First-principles data

At the LAK on r²SCAN geometries level, a Ga atom (bonded to 4 O at 1.78 to 1.92 Å) in low-density amorphous InGaZnO4 (5.53 g/cm³) (quenched sample no. 4, free of defects) (remark: such values missed their lab check; a learned potential made the glass) shows a C_Q (e²qQ/h) of ⁷¹Ga of -26.7 MHz.